DFT results

transition-state theory on rev-vdW-DF2//r2SCAN+rVV10 run on α-cristobalite SiO2(101) with 4.9 single silanols per nm², etch step (*O)3GeF + HF(g) → (*O)2GeF2 + *OH (HF breaking the Ge-O back bond; Ge in place of the reacting Si atom), 1.63 nm² cell (remark: r2SCAN+rVV10 missed its lab check on barriers; a lower path may exist) finished: log10 of the reaction rate per free site in s⁻¹ from the gas phase at 1 Torr and 25 °C = -9.0, log10 of the reaction rate per free site in s⁻¹ from the gas phase at 1 Torr and 250 °C = -4.2, log10 of the reaction rate per free site in s⁻¹ from the gas phase at 1 Torr and 600 °C = -1.5, log10(k/s⁻¹) for barrier crossing from the adsorbed state at 25 °C = -8.9, log10(k/s⁻¹) for barrier crossing from the adsorbed state at 250 °C = 0.1, log10(k/s⁻¹) for barrier crossing from the adsorbed state at 600 °C = 4.9
transition-state theory on RPBE//r2SCAN+rVV10 run on H-covered Si(001)-2×1, reaction GeH4(g) + H* → GeH3* + H2(g) (exchange with a surface group; the molecule's Ge atom gives one of its own H atoms to the leaving group, and takes the surface's) at a surface Si atom, 2.36 nm² cell (remark: not checked against measurements) finished: log10 of the reaction rate per free site in s⁻¹ from the gas at 1 Torr and 400 °C = -11.4, log10 of the reaction rate per free site in s⁻¹ from the gas at 1 Torr and 600 °C = -7.6, log10 of the reaction rate per free site in s⁻¹ from the gas at 1 Torr and 800 °C = -5.2, log10 of the reaction rate per free site in s⁻¹ from the gas at 1 Torr and 1000 °C = -3.4